| crystal | system | theory | remark | shortest Mg-N bond distance [Å] | longest Mg–N bond length [Å] | shortest Mg–O bond length to the surface [Å] | d$_{max}$(Mg–O) to the surface [Å] | height relative to the topmost heavy atom of the surface before adsorption [Å] |
|---|---|---|---|---|---|---|---|---|
| low-cristobalite SiO$_{2}$ (101) facet terminated by single silanols at 4.9/nm² | Mg atom (in C16H36MgN4; bonded to 2 N, and to 2 O of the surface) of reacted bis(N,N'-diisopropylacetamidinato)magnesium (turned into C16H36MgN4 (with H2 from the slab, on O)), adsorbate coverage of 0.61 per nm² | r2SCAN+rVV10 | other products may be lower | 2.15 | 2.16 | 1.91 | 1.93 | 0.9 |